First-principles data

* CuGaGe2P4 (P-42m): r2SCAN+rVV10 mass per unit volume 4.35 g/cm^3, cohesive energy E_c 3.91 eV per atom
* Ni2Be (Pnma): r2SCAN mass per unit volume 7.50 g/cm^3, E_compound − E_competing phases 56 meV per atom, cohesive energy E_c 4.62 eV per atom, density of states at the Fermi level 0.75 per eV per atom
* Ag2Ti2VO6(PO4) (Pna21): r2SCAN+rVV10 mass per unit volume 4.38 g/cm^3, E_compound − E_competing phases 35 meV per atom, cohesive energy E_c 5.72 eV per atom
* Hf3Si2 (P4/mbm): r2SCAN mass per unit volume 10.95 g/cm^3, E_compound − E_competing phases -21 meV per atom, cohesive energy E_c 6.53 eV per atom, density of states at the Fermi level 0.64 per eV per atom; vs experimental value: density 10.92 g/cm³ (U3Si2 type)
* CuAu-type InGaAs2: r2SCAN mass per unit volume 5.44 g/cm^3, E_compound − E_competing phases 24 meV per atom, cohesive energy E_c 3.14 eV per atom
* MoGeAs (C2/m): HSE06 mass per unit volume 8.15 g/cm^3, E_compound − E_competing phases 29 meV per atom
* KCa4(AsO4)3 (C2/c): r2SCAN mass per unit volume 3.53 g/cm^3, E_compound − E_competing phases -1 meV per atom, cohesive energy E_c 5.02 eV per atom
* Mg3Sb2 (magnesium antimonide) (I4_1/acd): r2SCAN mass per unit volume 3.57 g/cm^3, E_compound − E_competing phases -122 meV per atom, cohesive energy E_c 2.56 eV per atom; vs experimental value: Mg3Sb2 (P-3m1): density 4.088 g/cm³ (298 K)
* La2Y5Ac4ScO18 (P2_1/c): r2SCAN mass per unit volume 7.04 g/cm^3, E_compound − E_competing phases 17 meV per atom, cohesive energy E_c 7.01 eV per atom
* Sr4In2S5 (R-3m): r2SCAN mass per unit volume 4.08 g/cm^3, E_compound − E_competing phases 34 meV per atom, cohesive energy E_c 4.31 eV per atom
* Y3C2 (P-3m1): r2SCAN mass per unit volume 4.54 g/cm^3, E_compound − E_competing phases 10 meV per atom, cohesive energy E_c 5.94 eV per atom, density of states at the Fermi level 0.32 per eV per atom
* chalcopyrite MgSnAs2: r2SCAN+rVV10 mass per unit volume 4.44 g/cm^3, E_compound − E_competing phases -24 meV per atom, cohesive energy E_c 3.25 eV per atom
* La2BeO4 (P2_1/c): r2SCAN mass per unit volume 6.53 g/cm^3, E_compound − E_competing phases 18 meV per atom, cohesive energy E_c 6.74 eV per atom
* beta-B2O3 (Cmc21): r2SCAN+rVV10 mass per unit volume 3.14 g/cm^3, E_compound − E_competing phases 9 meV per atom, cohesive energy E_c 6.76 eV per atom; vs experimental value: density 3.11 g/cm³ (B2O3-II); B2O3 (hexagonal, P3121): cohesive energy 6.4718 eV per atom (0 K)
* LiTiS2 (P63/mmc): r2SCAN mass per unit volume 3.09 g/cm^3, cohesive energy E_c 4.64 eV per atom
* ThRuC2 (Amm2): r2SCAN+rVV10 mass per unit volume 10.32 g/cm^3, E_compound − E_competing phases 57 meV per atom, cohesive energy E_c 7.39 eV per atom, density of states at the Fermi level 0.20 per eV per atom